{"compound": "CrAl8", "space_group": "I4/mmm", "method": "HSE06 hybrid DFT", "DOS within ~0.4 eV of E_F [states/eV per atom]": 0.360, "spin polarization P close to the Fermi level [%]": 10.41, "largest atomic spin magnetic moment [μ_B]": 3.643}
{"compound": "Pd8 Sb1 Se2(100)", "space_group": "C2/m, #12", "system": "20.9 Å thick film", "method": "HISS", "computed VBM–CBM gap [eV]": 0.00}
{"compound": "Al1 Co1 Cu1 Ta1(110)", "space_group": "P4mm, #99", "system": "9.9 Å thick film", "method": "HSE06 hybrid DFT", "remark": "doubtful: it includes the strain energy of another functional's geometry", "surface formation energy [J m-2]": 2.03}
{"compound": "Cu3Au-type MnPt3", "system": "substitutional Ge on the Mn site, 1 in every 8 substituted", "method": "PBEsol+DMFT", "highest long-lived on-site d-electron moment in the paramagnetic (PM) phase [μ_B]": 3.991, "maximum equal-time d-shell moment [μ_B]": 4.092}
{"compound": "Sc5 Si3", "space_group": "P6_3/mcm, #193", "method": "HSE03", "DOS within ~0.4 eV of E_F [states/eV per atom]": 0.501}
{"compound": "I5 K2 Mn1(100)", "space_group": "I4mm, #107", "system": "12.5 Å thick film", "method": "GGA-PBEsol", "surface formation energy [J m-2]": 0.09}
{"compound": "Al5 As5 In1 Sb1", "space_group": "Cm, #8", "system": "neutral Al monovacancy (site 4 of 5), periodic cell with 36 atoms", "method": "revTPSS", "computed width of the largest electronic gap close to E_F [eV]": 0.933, "computed energy gap between occupied and unoccupied states [eV]": 0.000}
{"compound": "Al2 Au2 Sr1", "system": "thin (100)-oriented layer, approximately 9 Å thick, indexed in the ordered unit cell, with In on the outermost Al sites", "method": "HSE06 hybrid DFT", "computed VBM–CBM gap [eV]": 0.00}
{"compound": "Ca3 O8 V2", "space_group": "C2/m, #12", "system": "substitutional W on the vanadium site, 1 in every 8 substituted", "method": "LDA+U", "total spin magnetic moment of the cell [μ_B]": 1, "largest atomic spin magnetic moment [μ_B]": 0.895}
{"compound": "Ba6 Mo1 O18 W3", "space_group": "R3, #146", "method": "r2SCAN meta-GGA", "formation energy from the elements [eV atom⁻¹]": -2.91}
{"compound": "Ag3 Ca4 Mg1", "space_group": "P4/mmm, #123", "system": "substitutional Au on the Ag site (site 2 of 3), 1 in every 12 substituted", "method": "AM05", "remark": "doubtful: it includes the strain energy of another functional's geometry", "energy of substitution [eV]": -0.85}
{"compound": "Au1 Ca3 Ge2 In3", "space_group": "P-62m, #189", "method": "r2SCAN meta-GGA", "cell parameter a [angstrom]": 7.378, "c-axis lattice parameter [angstrom]": 4.498, "density ρ [g/cm3]": 6.319, "avg. NN distance r_NN [angstrom]": 2.918, "average distance between Ge and its 9 nearest neighbours [angstrom]": 3.046}
{"compound": "Al1 Cr3 Hf2", "space_group": "R-3m, #166", "method": "GGA-PBEsol", "DOS within ~0.4 eV of E_F [states/eV per atom]": 1.085}
{"compound": "Mg1 Rh2 W1", "space_group": "P4/mmm, #123", "method": "PET-OMat-S (machine-learned potential)", "minimum optical phonon frequency ω_min at the Γ point (imaginary modes negative) [cm^-1]": 133.5}
{"compound": "Rh2 Sn2 Sr1", "space_group": "Cmme, #67", "system": "substitutional Sb on the Sn site (5-fold site), 1 in every 12 substituted", "method": "r2SCAN meta-GGA", "cell parameter a [angstrom]": 6.399, "b [angstrom]": 6.410, "c-axis lattice parameter [angstrom]": 10.79, "mean distance between the dopant and its 5 nearest neighbours [angstrom]": 2.613, "ΔV_atom/V_atom [%]": -0.148}
{"compound": "Co1 Cu5 Ni2", "space_group": "Pm, #6", "system": "neutral Ni-on-Co antisite, periodic cell with 32 atoms", "method": "HSE06 hybrid DFT", "DOS within ~0.4 eV of E_F [states/eV per atom]": 0.250, "spin polarization P close to the Fermi level [%]": -14.78, "total spin magnetic moment of the cell [μ_B]": 13.32, "largest atomic spin magnetic moment [μ_B]": 2.215}